crystal, case, functional, remark, result
"Si(111) with a full layer of H, one on each top Si atom", "etch step (*Si)GeI3 + HF(g) → *SiH + GeI3F(g) (HF breaking the last Ge-Si back bond), lateral cell area of 1.15 nm²", rev-vdW-DF2//r2SCAN+rVV10, not checked against measurements, "adsorption energy before reaction (negative if bound) -0.24 eV; reaction energy (from the separated reactants to the separated products) 0.31 eV; reaction energy (from the separated reactants to the adsorbed products, before desorption) -0.02 eV; desorption energy of the gaseous product 0.33 eV"
amorphous SiO2 surface with 1.4 free OH/nm², "etch step (*O)3SiF + HCl(g) → (*O)2SiClF + *OH (HCl breaking the Si-O back bond), site: Si, initial bonds: F 1.58 Å, O 1.63 Å, O 1.63 Å, O 1.65 Å, bond broken: 1.65 Å, cell area: 1.45 nm²", r2SCAN+rVV10, "not checked against measurements; one patch of a glass that a learned potential made; one site of one small amorphous model; the surface is metastable, as it has a lower form", adsorption energy before reaction (negative if bound) -0.48 eV